{"formula": "monoclinic Hf2Zr4C3N3", "sg": "Cm, monoclinic", "xc": "MACE-MPA-0 (machine-learned potential)", "lowest q = 0 optical phonon frequency ν_opt (minus sign if imaginary) [cm-1]": 105.1}
{"formula": "trigonal GeSi2", "sg": "P-3m1, trigonal", "case": "uniaxially strained by +1.2% along [1-100]", "xc": "PET-MAD-S 1.6 (machine-learned potential)", "lowest q = 0 optical phonon frequency ν_opt (minus sign if imaginary) [cm-1]": 75.71}